[HSE06] GeSb2S4 [R-3m, #166]: computed smallest valence-to-conduction band gap at the same k-point = 0.782 eV